In1 Na1 Te4 Zn2 (I-42m) | r2SCAN with spin-orbit coupling | band gap with spin-orbit coupling in r2SCAN 1.18 eV
Cd1 In1 Sb1 Te1 (R3m) | r2SCAN with spin-orbit coupling | band gap with spin-orbit coupling in r2SCAN 0.31 eV
Cs2SrCdBiAs (Pmc21) | r2SCAN with spin-orbit coupling | band gap with spin-orbit coupling in r2SCAN 0.36 eV